Crystal & Space group & Functional & Result \\
\hline
weberite Na$_{2}$CuInF$_{7}$ & - & r²SCAN+U & ΔE$_{f}$ -2.66 eV/atom \\
C$_{4}$H$_{12}$N$_{4}$O$_{6}$ & C2/c & r²SCAN+rVV10 shifted to the HSE06 gap & absorption threshold for vertical transitions at α = 1 μm⁻¹ 5.62 eV; calculated onset energy in excess of the band gap E$_{g}$ 0.21 eV; absorption threshold for vertical transitions at α = 10 μm⁻¹ 6.56 eV; linear absorption coefficient (direct transitions, 589 nm) 0.00 per μm; theoretical maximum power conversion efficiency of a 0.5 μm thick solar cell from direct absorption 0.0 % \\
zirconium(IV) nitride & Fd$\bar{3}$m & r²SCAN & ΔE$_{f}$ -1.76 eV/atom \\
HfTi$_{2}$Bi & P4/mmm & r²SCAN & unscreened Drude ħω_p 2.44 eV; smallest eigenvalue of the unscreened plasma frequency tensor 2.33 eV; ħω of the lowest plasmon 17.83 eV; solar absorptivity of the opaque material 48 %; T$_{vis}$ of a 10 nm film 20 %; energy width ΔE of the hyperbolic window 0.00 eV \\